First-principles data

With ωB97M-V//ωB97X-D3(BJ), we obtain for gaseous NbF4(NHtBu) (name: (tert-butylamido)tetrafluoroniobium) (remark: the ion is at best metastable) an E(cation, optimized) − E(cation, neutral geometry) of -1.09 eV.
Calculations on gaseous Pt(CO)3(NMe3) (name: tricarbonyl(trimethylamine)platinum) with ωB97M-V//ωB97X-D3(BJ) yield an E(cation, optimized) − E(cation, neutral geometry) of -0.85 eV.